Computed values

We ran r2SCAN+rVV10 on ordered Sr1.5Ca0.5N [#12] and found that its mean Bader charge on strontium atoms is 1.00 e, its mean Bader charge on calcium atoms is 1.07 e and its mean Bader charge on nitrogen atoms is -2.03 e.
We ran r²SCAN on BaCu2GaSn [#129] and found that its interband ε_2 at 3 eV is 8.2 and its interband ε_2 at 5 eV is 5.4.
We ran r²SCAN on AgBiSF2 [#63] and found that its computed minimum direct band gap is 2.99 eV and its computed band gap including spin-orbit coupling is 2.15 eV.
We ran r²SCAN on ScRu2Si [#123] and found that its interband ε_2 at 0.5 eV is 32, its interband ε_2 at 0.75 eV is 7.1, its interband ε_2 at 1 eV is 3.5, its interband ε_2 at 1.25 eV is 2.9, its interband ε_2 at 1.5 eV is 9.8 and its interband ε_2 at 2 eV is 12.
We ran r2SCAN+U+rVV10 on NaFe2I8 [#12] and found that its closest Fe–I contact distance is 2.55 Å and its closest Na–I contact distance is 3.12 Å.
We ran r²SCAN on Y2Zn [#62] and found that its closest Y–Zn contact distance is 2.95 Å.
We ran r²SCAN on Rh3PdZn4 [I4/mmm] and found that its EFG tensor eigenvalue V_zz for Pd is 0.93 ×10²¹ V/m², its palladium electric field gradient (EFG) asymmetry parameter is 0.00, its magnitude of C_Q(Pd) is 14.9 MHz, its highest Pd NQR frequency is 4.48 MHz, its EFG tensor eigenvalue V_zz for Zn is -0.73 ×10²¹ V/m² and its zinc electric field gradient (EFG) asymmetry parameter is 0.91.
We ran r2SCAN + spin-orbit coupling on Ca6Bi3P [P21/c] and found that its SOC-induced valence-band spin splitting is 0.00 meV, its spin-splitting parameter α of the valence band is 0.00 eV Å, its SOC-induced conduction-band spin splitting is 0.00 meV and its conduction-band spin-splitting constant α is 0.00 eV Å.